Compound  Space group  Case  Functional  Remark  Result
NTi3Zn2  No. 213  neutral zinc vacancy (VZn), supercell size: 24 atoms, reference: pure elements  rev-vdW-DF2  doubtful: it includes the strain energy of another functional's geometry  defect formation energy 2.24 eV
Ca2Pb4TeSe3S2  Pmm2  -  DFT (LDA)  doubtful: it includes the strain energy of another functional's geometry  formation energy -0.99 eV per atom